{"compound": "low-density a-InGaZnO4 (ρ = 4.75 g/cm³)", "system": "O atom (bonded to 1 In and 2 Ga; 3.19 Å from the defect) at interstitial H (charge -1; as H on metal; nearest metals Zn at 1.7 Å, In at 2.2 Å, In at 2.2 Å, Ga at 2.9 Å and In at 3.3 Å)", "method": "DFT-r2SCAN", "remark": "such values missed their lab check; a learned potential made the glass; usually not the lowest form at this charge; includes a lasting rearrangement of the glass", "¹⁷O quadrupolar coupling constant C_Q [MHz]": 3.68, "EFG asymmetry parameter η": 0.49}